Computed values

HfF$_{4}$ (100) surface, ligand transfer F* + Sn(CH3)4 → CH3* + SnF(CH3)3, which hands CH3 to a top Hf atom (originally bonded to 6 F), surface unit cell of 1.52 nm²
functional: ωB97M-V//r²SCAN+rVV10
remark: not checked against measurements
energy of the most stable bound state found, relative to the separated reactants: -0.87 eV
E(separated products) − E(most strongly bound state found): 2.04 eV